Calculated properties

Crystal & Symmetry & Theory & GGA-PBE orbital moment μ$_{L}$ of the atom with the largest local moment [Bohr magnetons] \\
\hline
Ca$_{2}$FeClF$_{6}$ & No. 123 & PBE with spin-orbit coupling in second variation & 0.028 \\